{"compound": "amorphous In-Zn mixed oxide with a molar In-to-Zn ratio of 5:1", "system": "In atom (with a share of the trapped electrons; neighbours O at 2.14, 2.22, 2.27, 2.30 and 2.43 Å; nearest metal Zn at 2.68 Å; 1.85 Å from the defect) at an O vacancy (charge 0; the missing O was bonded to 1 In and 2 Zn; nearest metals Zn at 1.6 Å, Zn at 1.6 Å, In at 1.8 Å, In at 3.1 Å and In at 3.6 Å)", "method": "DFT-r2SCAN", "remark": "such values missed their lab check, which had only other elements; a learned potential made the glass", "¹¹⁵In quadrupolar coupling constant C_Q [MHz]": -250, "electric field gradient asymmetry parameter": 0.23}
{"compound": "In2O3 in the amorphous phase", "system": "In atom (bonded to 6 O; 2.99 Å from the defect) at interstitial H (charge +1; as a hydroxyl; nearest metals In at 2.4 Å, In at 2.6 Å, In at 2.7 Å, In at 2.9 Å and In at 3.0 Å)", "method": "HSE06 on r²SCAN geometries", "remark": "such values missed their lab check, which had only other elements; a learned potential made the glass", "¹¹⁵In quadrupolar coupling constant C_Q [MHz]": 244}